Q: What does r²SCAN+rVV10 give for C$_{10}$H$_{13}$Cl$_3$N$_4$Ni [Cc]?
A: The Ni magnetic moment is 1.54 μ_B.